DFT results

crystal, case, theory, remark, In 1s BE shift (initial state only) vs. mean In BE of the defect-free film [eV], initial-state ΔBE(In 1s) vs. the same atom without the defect [eV]
amorphous InGaZnO4 with a low mass density of 5.53 g cm⁻³, "In atom (bonded to 5 O; 3.30 Å from the defect) at an O vacancy (charge +2; the missing O was bonded to 2 In and 1 Ga; nearest metals In at 2.2 Å, Ga at 2.3 Å, In at 2.4 Å, In at 3.3 Å and Ga at 3.6 Å)", DFT-r2SCAN, "not checked against measurements; a learned potential made the glass; without the cell's charged background, about 0.2 eV higher per unit of positive charge; with the core hole its sign may differ", -0.05, -0.02